Simulation summary

We ran optB88-vdW//rev-vdW-DF2 on the splitting of surface-bound SiHOCH(CH2N(CH3)2)(CH3) into surface-bound SiOCH(CH2N(CH3)2)(CH3) and one hydrogen adatom on the (111) face of copper (remark: the same calculation in rev-vdW-DF2 missed its lab check; a lower path, on which other bonds change too, may exist) and found that its Ea from the adsorbed reactant is 0.62 eV.
We ran optB88-vdW//rev-vdW-DF2 on CCHCCHCO(ads) → CHCCHC(ads) + CO(ads) on Co(0001) (remark: the same calculation in rev-vdW-DF2 missed its lab check) and found that its Ea from the adsorbed reactant is 0.60 eV.
We ran rev-vdW-DF2 on *C2H5 → *CH3CH + *H over Rh(211) (remark: this method missed its lab check) and found that its Ea from the adsorbed reactant is 0.31 eV.
When the reaction Ti(CH3CH(CH3)O)3(NH)* → Ti(CH3CH(CH3)O)3* + NH* on N/Ti-terminated TiN(100) is calculated with r2SCAN+rVV10//rev-vdW-DF2 (remark: the same calculation in rev-vdW-DF2 missed its lab check), the Ea from the adsorbed reactant is 2.40 eV.
We ran optB88-vdW//rev-vdW-DF2 on the reaction HCl* → Cl* + H* on Co/Si-terminated CoSi(100) precovered with 8.5 Cl per nm² (cell cross-section 1.17 nm^2) (remark: the same calculation in rev-vdW-DF2 missed its lab check on clean surfaces' barriers; the surface itself rearranges) and found that its Ea from the adsorbed reactant is 0.91 eV and its transition-state energy relative to the gas-phase reactant is 0.64 eV.
When splitting of chemisorbed MoF4 into adsorbed MoF3 and a fluorine adatom on Si-terminated Mo3Si(110) is calculated with RPBE//rev-vdW-DF2 (remark: a bond is so stretched that an adsorbate may be little more than its pieces), the Ea from the adsorbed reactant is 0.16 eV.
We ran rev-vdW-DF2 on the SiH2CH3* fragmentation step giving CH3* + SiH2* on a CoSi2(110) slab with an Co/Si mixed termination (remark: this method missed its lab check) and found that its Ea from the adsorbed reactant is 1.14 eV.
We ran rev-vdW-DF2 on the dissociation of adsorbed CH3NH2 into adsorbed CH2NH2 and H on the Al/Rh-terminated RhAl(110) surface (remark: this method missed its lab check) and found that its Ea from the adsorbed reactant is 0.93 eV and its transition-state energy relative to the gas-phase reactant is -0.14 eV.
When the reaction W(N(CH3)2)* → W* + N(CH3)2* on Si-terminated tetragonal WSi2(112) is calculated with optB88-vdW//rev-vdW-DF2 (remark: the same calculation in rev-vdW-DF2 missed its lab check; the saddle has no imaginary mode on a rigid slab; the barrier may be too low, as DFT didn't follow the whole path), the Ea from the adsorbed reactant is 1.23 eV.
We ran rev-vdW-DF2 on the reaction Sc(CH3NC(CH3)NCH2)(Me-amd)2* → Sc(Me-amd)2* + CH3NC(CH3)NCH2* on Al/Sc-terminated Al3Sc(111) (Me-amd: N,N'-dimethylacetamidinate) (remark: this method missed its lab check; the barrier may be too low, as DFT didn't follow the whole path) and found that its Ea from the adsorbed reactant is 0.52 eV.
We ran optB88-vdW//rev-vdW-DF2 on SiCl4* → SiCl3* + Cl* on the Si/Ti-terminated C54-TiSi2(131) surface (lattice parameters a < b < c) (remark: the same calculation in rev-vdW-DF2 missed its lab check) and found that its Ea from the adsorbed reactant is 0.10 eV and its transition-state energy relative to the gas-phase reactant is -0.79 eV.
We ran RPBE//rev-vdW-DF2 on the reaction CCHCHCHCC* → CHCHCHCC* + C* on Mo/N-terminated β-Mo2N(001) and found that its Ea from the adsorbed reactant is 1.14 eV.